{"formula": "P-4m2 InGaAs2(100) [zincblende (110)] on P-4m2 AlInAs2(100) [zincblende (110)]", "xc": "r²SCAN+rVV10", "remark": "not checked against measurements", "VBO (InGaAs2 − AlInAs2) [eV]": 0.26, "CBO (InGaAs2 − AlInAs2) [eV]": -0.64}